Calculated properties

formula  symmetry  theory  result
Sn3GeS8  P2/m  HSE  calculated direct gap E$_{g}$^dir 2.16 eV
hexagonal CsScO$_{2}$  P6$_{3}$/mmc, no. 194  r²SCAN  mass density 5.40 g/cc; cohesion energy 5.40 eV atom⁻¹